Simulation summary

Formula & Space group & Functional & Net moment [μB/atom] \\
\hline
TaWMn3Si & P63mc & r2SCAN meta-GGA & 0.00 \\
FeRuAl2 & P4/mmm & r2SCAN meta-GGA & 0.00 \\
VPdCuP2 & P21/m & r2SCAN+rVV10 & 0.00 \\
Cu3Sn2O5 & Cmc21 & HSE06+D3 & 0.00 \\
CrNiSi2 & Pbam & r2SCAN meta-GGA & 0.00 \\
Pt5Ge & C2/m & r2SCAN meta-GGA & 0.00 \\
Ba2La2NbAs5 & I4/mmm & r2SCAN meta-GGA & 0.00 \\
Y2MnCoSi2 & P21/m & r2SCAN meta-GGA & 0.00 \\
KNaNpO3 & Pmma & r2SCAN meta-GGA & 0.00 \\
Ir4Si3 & R-3m & r2SCAN meta-GGA & 0.00 \\
perovskite calcium manganate & Pnma & SCAN & 0.00 \\
MnCoIr2 & P63/mmc & r2SCAN meta-GGA & 0.00 \\
BeGeN2 & I-42d & r2SCAN meta-GGA & 0.00 \\
SrMnGeO5 & C2/c & r2SCAN+U & 0.00 \\
In2GeSe5 & C2221 & r2SCAN+rVV10 & 0.00 \\
NiCo3S4 & P1 & r2SCAN+rVV10 & 0.00 \\
In3P2 & Cmc21 & r2SCAN+rVV10 & 0.00 \\
LiB5O2N4 & P-4m2 & r2SCAN meta-GGA & 0.00 \\
BiRuO4 & Fdd2 & r2SCAN meta-GGA & 0.00 \\
selenium & P-3m1 & r2SCAN+rVV10 & 0.00 \\
Ag2MgO2 & P21212 & r2SCAN meta-GGA & 0.00 \\
Fe8GaGe & P4/m & r2SCAN meta-GGA & 2.07 \\
HgCd2BeTe4 & I-4 & r2SCAN+rVV10 & 0.00 \\
Ag2TaXeF11 & C2/c & r2SCAN meta-GGA & 0.00 \\